Calculated properties

Gd-doped wurtzite Al0.83Sc0.17N with Gd on 2.08% of cation sites, fully relaxed, single Al39Sc8GdN48 SQS, single domain by DFT (r2SCAN) (remark: the same calculation in r2SCAN+rVV10 missed its lab check) => d33 piezoelectric coefficient 10.0 pm/V, d31 piezoelectric coefficient -3.9 pm/V, d15 piezoelectric coefficient -2.9 pm/V, film piezoelectric modulus d33,f under substrate clamping, along c 6.60 pm/V
ferroelectric HfO2 (space group Pca2_1) doped with lanthanum at 12.5% of the cation sites in clusters of neighboring atoms and compensated by vacancies at 3.12% of the oxygen sites, stress-free Hf28La4O62 cell, monodomain, 1 = long axis, 3 = polarization direction with fluorite as the nonpolar reference by r2SCAN+rVV10 (remark: not checked against measurements; the polar phase is strongly distorted; uncertain, as one strain is very soft; functionals disagree widely) => d33 piezoelectric coefficient -1.8 pm/V
polar orthorhombic (Pca21) Hf0.5Zr0.5O2 with Sb on 12.5% of the cation sites and compensating vacancies on 3.12% of the O sites, stress-free, one quasi-random Hf14Zr14Sb4O62 cell, single domain, axis 1 the long one and 3 along the polarization as counted from fluorite by DFT (LDA) (remark: not checked against measurements; uncertain, as one strain is very soft; functionals disagree widely) => d33 piezoelectric coefficient -3.3 pm/V
polar orthorhombic (space group No. 29) Hf0.5Zr0.5O2 with La on 6.25% of cation sites, compensating V_O on 1.56% and uncompensated V_O on 3.12% of O sites, zero external stress, one Hf15Zr15La2O61 SQS supercell, one domain, index 1 for the long axis and 3 for the polar axis, pointing along P relative to fluorite by DFT (r2SCAN) (remark: not checked against measurements) => d33 piezoelectric coefficient -2.7 pm/V, d31 piezoelectric coefficient -3.0 pm/V, d32 piezoelectric coefficient -2.7 pm/V, d15 piezoelectric coefficient -4.4 pm/V, d24 piezoelectric coefficient 6.1 pm/V, film piezoelectric modulus d33,f under substrate clamping, along c -4.49 pm/V
wurtzite Al0.75Sc0.25N with Ca on 4.17% of the cation sites and Hf on 4.17% of the cation sites, stress-free, one quasi-random Al32Sc12Hf2Ca2N48 cell, single domain by DFT-PBEsol (remark: the same calculation in r2SCAN+rVV10 missed its lab check) => d33 piezoelectric coefficient 22.8 pm/V, d31 piezoelectric coefficient -8.5 pm/V, d15 piezoelectric coefficient -3.3 pm/V, film piezoelectric modulus d33,f under substrate clamping, along c 12.08 pm/V
Mg-doped wurtzite GaN with 6.25% cation substitution and compensating N vacancies on 2.08% of N sites, fully relaxed, single Ga45Mg3N47 SQS, single domain by DFT-PBEsol (remark: the same calculation in r2SCAN+rVV10 missed its lab check) => d33 piezoelectric coefficient 3.3 pm/V, d31 piezoelectric coefficient -1.8 pm/V, d15 piezoelectric coefficient -3.8 pm/V, film piezoelectric modulus d33,f under substrate clamping, along c 2.38 pm/V
ZnO (wurtzite), Y content 8.33% of cation sites, compensating cation vacancies 4.17% of cation sites, fully relaxed, single Zn42Y4O48 SQS, single domain by hybrid DFT (HSE06) (remark: the same calculation in r2SCAN+rVV10 missed its lab check; uncertain, as one strain is very soft; functionals disagree widely) => d33 piezoelectric coefficient 6.2 pm/V
(Ca, Nb)-codoped w-GaN with Ca on 33.3% and Nb on 16.7% of cation sites, fully relaxed, single Ga24Ca16Nb8N48 SQS, single domain by DFT-PBEsol (remark: the same calculation in r2SCAN+rVV10 missed its lab check; uncertain, as one strain is very soft; functionals disagree widely) => d33 piezoelectric coefficient 21.8 pm/V
Ti-substituted Pca2₁ HfO2, 9.38% of cation sites, zero external stress, one Hf29Ti3O64 SQS supercell, one domain, index 1 for the long axis and 3 for the polar axis, pointing along P relative to fluorite by hybrid DFT (HSE06) (remark: not checked against measurements) => d33 piezoelectric coefficient -2.5 pm/V, d31 piezoelectric coefficient -11.6 pm/V, d32 piezoelectric coefficient -1.4 pm/V, d15 piezoelectric coefficient -9.8 pm/V, d24 piezoelectric coefficient 5.2 pm/V, film piezoelectric modulus d33,f under substrate clamping, along c -4.71 pm/V
(Ca, Hf)-codoped w-GaN with Ca on 12.5% and Hf on 12.5% of cation sites, fully relaxed, single Ga36Ca6Hf6N48 SQS, single domain by hybrid DFT (HSE06) (remark: the same calculation in r2SCAN+rVV10 missed its lab check) => d33 piezoelectric coefficient 8.1 pm/V, d31 piezoelectric coefficient -3.3 pm/V, d15 piezoelectric coefficient -3.2 pm/V, film piezoelectric modulus d33,f under substrate clamping, along c 5.23 pm/V
Pca2₁ ZrO2 with 9.38% Mn on cation sites, compensated by vacancies on 4.69% of O sites, zero external stress, one Zr29Mn3O61 SQS supercell, one domain, index 1 for the long axis and 3 for the polar axis, pointing along P relative to fluorite by r2SCAN+rVV10 (remark: not checked against measurements; a more distorted form of the stress-free polar phase is lower) => d33 piezoelectric coefficient -1.0 pm/V, d31 piezoelectric coefficient 2.0 pm/V, d32 piezoelectric coefficient -3.1 pm/V, d15 piezoelectric coefficient 3.6 pm/V, d24 piezoelectric coefficient 14.4 pm/V, film piezoelectric modulus d33,f under substrate clamping, along c -1.55 pm/V
wurtzite GaN with Sc on 33.3% of the cation sites, with the dopants confined to every second basal plane, stress-free, Ga32Sc16N48 cell, single domain by DFT (r2SCAN) (remark: the same calculation in r2SCAN+rVV10 missed its lab check) => d33 piezoelectric coefficient 7.4 pm/V, d31 piezoelectric coefficient -3.1 pm/V, d15 piezoelectric coefficient -4.1 pm/V, film piezoelectric modulus d33,f under substrate clamping, along c 4.68 pm/V
wurtzite AlN in which Zn replaces 8.33% of the cations and O replaces 8.33% of the anions, fully relaxed, single Al44Zn4N44O4 SQS, single domain by r2SCAN+rVV10 (remark: this method missed its lab check) => d33 piezoelectric coefficient 5.2 pm/V, d31 piezoelectric coefficient -2.1 pm/V, d15 piezoelectric coefficient -2.9 pm/V, film piezoelectric modulus d33,f under substrate clamping, along c 3.92 pm/V
wurtzite AlN in which Hf replaces 2.08% of the cations and C replaces 2.08% of the anions, fully relaxed, single Al47HfCN47 SQS, single domain by r2SCAN+rVV10 (remark: this method missed its lab check) => d33 piezoelectric coefficient 6.1 pm/V, d31 piezoelectric coefficient -2.4 pm/V, d15 piezoelectric coefficient -2.4 pm/V, film piezoelectric modulus d33,f under substrate clamping, along c 4.70 pm/V
polar orthorhombic (Pca21) ZrO2 with Nd on 12.5% of the cation sites and compensating vacancies on 3.12% of the O sites, stress-free, one quasi-random Zr28Nd4O62 cell, single domain, axis 1 the long one and 3 along the polarization as counted from fluorite by DFT (r2SCAN) (remark: not checked against measurements; the polar phase is strongly distorted) => d33 piezoelectric coefficient 0.7 pm/V, d31 piezoelectric coefficient -0.2 pm/V, d32 piezoelectric coefficient -1.8 pm/V, d15 piezoelectric coefficient 3.2 pm/V, d24 piezoelectric coefficient 12.8 pm/V, film piezoelectric modulus d33,f under substrate clamping, along c -0.03 pm/V
wurtzite Al0.75Sc0.25N with Lu on 12.5% of the cation sites, stress-free, one quasi-random Al30Sc12Lu6N48 cell, single domain by DFT (r2SCAN) (remark: the same calculation in r2SCAN+rVV10 missed its lab check) => d33 piezoelectric coefficient 24.0 pm/V, d31 piezoelectric coefficient -8.8 pm/V, d15 piezoelectric coefficient -2.2 pm/V, film piezoelectric modulus d33,f under substrate clamping, along c 12.62 pm/V
Nd-doped wurtzite AlN with Nd on 25% of cation sites, fully relaxed, single Al36Nd12N48 SQS, single domain by hybrid DFT (HSE06) (remark: the same calculation in r2SCAN+rVV10 missed its lab check) => d33 piezoelectric coefficient 8.6 pm/V, d31 piezoelectric coefficient -4.3 pm/V, d15 piezoelectric coefficient -7.2 pm/V, film piezoelectric modulus d33,f under substrate clamping, along c 5.26 pm/V
ZrO2:(La,Ta) in the polar Pca2₁ phase, on 3.12% and 3.12% of cation sites respectively, zero external stress, one Zr30LaTaO64 SQS supercell, one domain, index 1 for the long axis and 3 for the polar axis, pointing along P relative to fluorite by hybrid DFT (HSE06) (remark: not checked against measurements) => d33 piezoelectric coefficient -1.9 pm/V, d31 piezoelectric coefficient -5.9 pm/V, d32 piezoelectric coefficient -2.1 pm/V, d15 piezoelectric coefficient -4.5 pm/V, d24 piezoelectric coefficient 7.7 pm/V, film piezoelectric modulus d33,f under substrate clamping, along c -4.02 pm/V
Pca2_1 Hf0.5Zr0.5O2:(Ga,Sc) with 6.25% Ga and 6.25% Sc on the cation sublattice and 3.12% charge-compensating V_O on the O sublattice, zero external stress, one Hf14Zr14Ga2Sc2O62 SQS supercell, one domain, index 1 for the long axis and 3 for the polar axis, pointing along P relative to fluorite by DFT (r2SCAN) (remark: not checked against measurements; a more distorted form of the stress-free polar phase is lower) => d33 piezoelectric coefficient -2.3 pm/V, d31 piezoelectric coefficient -4.7 pm/V, d32 piezoelectric coefficient -1.9 pm/V, d15 piezoelectric coefficient -4.1 pm/V, d24 piezoelectric coefficient 7.6 pm/V, film piezoelectric modulus d33,f under substrate clamping, along c -4.13 pm/V
Ga-doped wurtzite AlN with Ga on 16.7% of cation sites, fully relaxed, single Al40Ga8N48 SQS, single domain by DFT-PBEsol (remark: the same calculation in r2SCAN+rVV10 missed its lab check) => d33 piezoelectric coefficient 5.1 pm/V, d31 piezoelectric coefficient -2.2 pm/V, d15 piezoelectric coefficient -3.3 pm/V, film piezoelectric modulus d33,f under substrate clamping, along c 3.81 pm/V
Pca2₁ Hf0.5Zr0.5O2 with 6.25% Y on cation sites, compensated by vacancies on 1.56% of O sites, zero external stress, one Hf15Zr15Y2O63 SQS supercell, one domain, index 1 for the long axis and 3 for the polar axis, pointing along P relative to fluorite by hybrid DFT (HSE06) (remark: not checked against measurements) => d33 piezoelectric coefficient -1.5 pm/V, d31 piezoelectric coefficient -3.2 pm/V, d32 piezoelectric coefficient -2.1 pm/V, d15 piezoelectric coefficient -3.4 pm/V, d24 piezoelectric coefficient 6.4 pm/V, film piezoelectric modulus d33,f under substrate clamping, along c -3.03 pm/V
(Mg, Si)-codoped w-Al0.67Sc0.33N with Mg on 4.17% and Si on 4.17% of cation sites, fully relaxed, single Al28Sc16Si2Mg2N48 SQS, single domain by r2SCAN+rVV10 (remark: this method missed its lab check) => d33 piezoelectric coefficient 22.8 pm/V, d31 piezoelectric coefficient -8.3 pm/V, d15 piezoelectric coefficient -2.6 pm/V, film piezoelectric modulus d33,f under substrate clamping, along c 12.09 pm/V
ZrO2:(Lu,Nb) in the polar Pca2₁ phase, on 6.25% and 6.25% of cation sites respectively, zero external stress, one Zr28Lu2Nb2O64 SQS supercell, one domain, index 1 for the long axis and 3 for the polar axis, pointing along P relative to fluorite by hybrid DFT (HSE06) (remark: not checked against measurements) => d33 piezoelectric coefficient -1.6 pm/V, d31 piezoelectric coefficient -5.6 pm/V, d32 piezoelectric coefficient -2.5 pm/V, d15 piezoelectric coefficient -4.5 pm/V, d24 piezoelectric coefficient 8.0 pm/V, film piezoelectric modulus d33,f under substrate clamping, along c -3.76 pm/V
Pca2_1 HfO2:(La,Al) with 3.12% La and 3.12% Al on the cation sublattice and 1.56% charge-compensating V_O on the O sublattice, zero external stress, one Hf30LaAlO63 SQS supercell, one domain, index 1 for the long axis and 3 for the polar axis, pointing along P relative to fluorite by DFT (r2SCAN) (remark: not checked against measurements) => d33 piezoelectric coefficient -2.2 pm/V, d31 piezoelectric coefficient -3.0 pm/V, d32 piezoelectric coefficient -2.5 pm/V, d15 piezoelectric coefficient -3.0 pm/V, d24 piezoelectric coefficient 5.3 pm/V, film piezoelectric modulus d33,f under substrate clamping, along c -3.77 pm/V